{"compound": "strontium niobium oxide Sr3Nb2O8", "space_group": "R-3m", "method": "MPB, on r2SCAN with the gap of HSE06", "minimum wavelength for anomalous GVD in a waveguide [nm]": 609}
{"compound": "InZr2Se4", "space_group": "P2/m", "method": "DFT (r2SCAN)", "ΔEf [eV atom⁻¹]": -1.32}
{"compound": "calcium gadolinium telluride CaGd2Te4", "space_group": "C2/m", "method": "r2SCAN+rVV10", "total magnetic moment per atom [μ_B/atom]": 0.00}
{"compound": "BiCY3(110)", "space_group": "Cmmm", "method": "DFT (r2SCAN)", "γ_surf [J m-2]": 0.78}
{"compound": "Mg2CdSeS2", "space_group": "P3m1", "method": "r2SCAN+rVV10", "ΔEf [eV atom⁻¹]": -1.30}
{"compound": "Cu8FeO22Sr6Y3", "space_group": "Pmm2", "method": "r2SCAN+U", "maximum local magnetic moment [μB]": 3.22, "μ0M [T]": 0.00, "magnitude of the spin polarisation of the Fermi-level density of states [%]": 0.00, "energy change from FM to the most stable non-FM ordering [meV per magnetic atom]": -34}
{"compound": "AgAl3As2Te2", "space_group": "P-4m2", "method": "r2SCAN+rVV10, without spin-orbit coupling, at 300 K", "conduction-band density of states effective mass [mₑ]": 0.71, "hole density-of-states effective mass [mₑ]": 4.14}
{"compound": "AlCuSSe", "space_group": "I212121", "method": "AMSET without the carriers' screening of phonons (r2SCAN's bands fitted to HSE06's, with spin-orbit coupling)", "fraction of hole scattering due to polar phonons in the pure crystal at 600 K [%]": 98, "thermoelectric power factor (PF) anisotropy ratio, best/worst axis, with hole doping optimized for the best axis (AMSET, T = 600 K)": 1.4, "AMSET best-axis power factor S²σ at optimal hole doping at 600 K [μW/(cm K²)]": 22.2, "hole conductivity σp from AMSET (10¹⁹ holes/cm³, 600 K) [S/cm]": 11, "hole drift mobility μ computed using AMSET at a carrier density of 10¹⁹ cm⁻³ and 600 K [cm²/(V s)]": 7}
{"compound": "kesterite Ag2Se4SiZn", "method": "G0W0 with spin-orbit coupling", "computed band gap [eV]": 2.05}
{"compound": "La5IrIn2", "space_group": "Pbam", "system": "(201) surface", "method": "r2SCAN+rVV10", "work function Φ [eV]": 3.21}
{"compound": "Cs4O", "space_group": "I41/amd", "system": "(201) surface", "method": "r2SCAN+rVV10", "work function Φ [eV]": 1.69}
{"compound": "tin vanadium oxide SnV3O8", "space_group": "P1", "system": "temperature: 300, mass of: Sn, mass: 50.9", "method": "Boltzmann equation in the hybrid HSE06, with Sn's mass set to 50.9", "remark": "without scattering by spins", "HSE06 Boltzmann-transport mean phonon thermal conductivity at 300 K with mass substitution on one element [W/m·K]": 10.63, "largest principal value of the HSE06 BTE lattice thermal conductivity tensor at 300 K after mass substitution on one element [W/m·K]": 12.27, "smallest principal value of the HSE06 BTE lattice thermal conductivity tensor at 300 K with the mass of one element artificially altered [W/m·K]": 7.83, "HSE06 BTE anisotropy factor of κ_lat (max/min over directions) at T = 300 K with the mass of one atomic species changed": 1.57, "average κL without isotope scattering at 300 K (HSE06 BTE, one element's mass modified) [W/m·K]": 10.65, "a-axis phonon thermal conductivity κph at T = 300 K from HSE06 Boltzmann transport with one element's mass artificially changed [W/m·K]": 10.70}
{"compound": "calcium magnesium antimonide CaMg5Sb4", "space_group": "P-3m1", "method": "r2SCAN+rVV10", "compression modulus [GPa]": 46}
{"compound": "arsenic(V) sulfide(10-1)", "space_group": "P21/c", "method": "r2SCAN+rVV10", "γ_surf [J m-2]": 0.15}
{"compound": "Mg3O12Si4(001)", "space_group": "Cc", "method": "r2SCAN+rVV10", "γ_surf [J m-2]": 0.12}
{"compound": "Ag2HgS2Se2Si", "space_group": "P1", "system": "carriers: holes, per-atom: 0.05", "method": "DFT (r2SCAN)", "superconducting Tc at 0.05 holes/atom (r2SCAN) [K]": 5.4, "superconducting Tc from an anisotropic r2SCAN calculation at a hole concentration of 0.05 per atom [K]": 5.9, "EPC constant λ at a p-type doping level of 0.05 holes/atom (r2SCAN)": 1.227, "logarithmic average frequency of the Eliashberg function α²F(ω) from r2SCAN with 0.05 doped holes per atom [meV]": 5.2}
{"compound": "Bi3ScS6", "space_group": "R-3", "system": "(10-11) surface", "method": "r2SCAN+rVV10", "γ_surf [J m-2]": 0.48}
{"compound": "lutetium bismuth telluride LuBiTe3", "space_group": "R3m", "method": "hybrid DFT (HSE06)", "computed smallest direct gap [eV]": 1.42}
{"compound": "intermetallic Mg4ZnIn3", "space_group": "P4/mmm", "method": "r2SCAN+rVV10", "total magnetic moment per atom [μ_B/atom]": 0.00}
{"compound": "thorium uranium nitride Th3UN6", "space_group": "R-3", "method": "r2SCAN with the gap of HSE06, with independent particles", "film extinction coefficient at 248 nm": 1.12, "real part of the film's complex refractive index at 248 nm": 3.08}
{"compound": "potassium zinc selenide K2Zn3Se4", "space_group": "Ibam", "method": "hybrid DFT (HSE06)", "smallest HSE06 direct gap between the first and second conduction bands near the band edge (up to 5 eV) [eV]": 1.02}
{"compound": "calcium magnesium gallium nitride CaMg2Ga2N4", "space_group": "Cm", "method": "hybrid DFT (HSE06)", "computed smallest direct gap [eV]": 2.87, "mass per unit volume [g/cm³]": 4.20, "energy relative to the most stable decomposition products [meV atom⁻¹]": 14}
{"compound": "dicalcium cuprate", "space_group": "Immm", "method": "r2SCAN+U", "ΔEf [eV atom⁻¹]": -2.48}
{"compound": "thulium copper sulfide TmCu3S3", "space_group": "R-3", "method": "hybrid DFT (HSE06)", "volume per atom [Å3/atom]": 17.5}
{"compound": "GeSi3Ti2", "space_group": "Amm2", "method": "DFT (r2SCAN)", "ΔEf [eV atom⁻¹]": -0.49}
{"compound": "skutterudite rhodium triphosphide", "method": "DFT (r2SCAN)", "shear modulus [GPa]": 109, "Young's modulus (Y) [GPa]": 267}
{"compound": "In2O5Si", "space_group": "Pnnm", "method": "DFT (r2SCAN)", "lattice thermal conductivity along the most conductive direction at 300 K (BTE, r2SCAN) [W/m·K]": 7.38}
{"compound": "erbium zirconium nitride Er5Zr3N8", "space_group": "R-3m", "method": "DFT (r2SCAN)", "shear modulus [GPa]": 160, "Young's modulus (Y) [GPa]": 386}
{"compound": "ErFe4B", "space_group": "P6/mmm", "method": "DFT (r2SCAN)", "mass per unit volume [g/cm³]": 8.62, "energy relative to the most stable decomposition products [meV atom⁻¹]": 19, "D(EF) [per eV per atom]": 0.37}
{"compound": "tetragonal N3Nb4", "method": "DFT (r2SCAN)", "lowest principal value of ρe-ph at 300 K from r2SCAN with any correction for spin-orbit interaction [μΩ·cm]": 33.36}
{"compound": "lead scandium telluride PbSc2Te4", "space_group": "C2/m", "system": "(20-1) surface plane", "method": "r2SCAN+rVV10", "γ_surf [J m-2]": 0.36}
{"compound": "Mn3GeC", "space_group": "I4/mcm", "method": "DFT (r2SCAN)", "ratio of the second-largest to the largest principal plasma energy": 1, "solar absorption efficiency of a flat surface [%]": 45, "visible light transmittance of a film 200 nm thick [%]": 0.00, "LSPR quality factor −ε′/ε″ (λ = 555 nm)": 0.00, "reflectance at 555 nm [%]": 52, "polarization contrast in reflectance at 555 nm [points]": 3}